Formula  Symmetry  Functional  Result
sulvanite NbCu3S4  -  r2SCAN+rVV10  ρ_calc 4.25 g/cm3; formation energy with respect to competing phases -28 meV per atom; cohesion energy 4.62 eV per atom
cubic TlSr  Pm-3m  r2SCAN  ρ_calc 7.22 g/cm3; cohesion energy 2.46 eV per atom; DOS(EF) 0.52 per eV per atom
orthorhombic PdRb2Te2  Immm  PBE  ρ_calc 4.84 g/cm3; formation energy with respect to competing phases -14 meV per atom; cohesion energy 2.82 eV per atom
rhombohedral NiHgF6  R-3  r2SCAN  ρ_calc 6.16 g/cm3; cohesion energy 3.00 eV per atom